Simulation summary

## loss of one H atom from adsorbed CH3C(CH3)C(CH3)CH3 to the Ru(0001) surface, leaving CH3C(CH2)C(CH3)CH3* and H*
optB88-vdW//rev-vdW-DF2 results
remark: the same calculation in rev-vdW-DF2 missed its lab check
activation energy (Ea) relative to the adsorbed reactant state: 0.32 eV
transition-state energy referenced to the vapour-phase reactant: -0.83 eV

## reaction Al(acac)(CH3)2* → Al(CH3)2* + acac* on Mo(110), acac: acetylacetonate
RPBE//rev-vdW-DF2 results
activation energy (Ea) relative to the adsorbed reactant state: 0.22 eV
transition-state energy referenced to the vapour-phase reactant: -0.24 eV

## decomposition of adsorbed RhH(CO)4 to adsorbed RhH(CO)3 and adsorbed CO on the Rh(111) surface
rev-vdW-DF2 results
remark: this method missed its lab check; a bond is so stretched that an adsorbate may be little more than its pieces; the barrier may be far too high, as the path may not begin at the reactant's lowest pose; it probably has a faster way to split
activation energy (Ea) relative to the adsorbed reactant state: 0.30 eV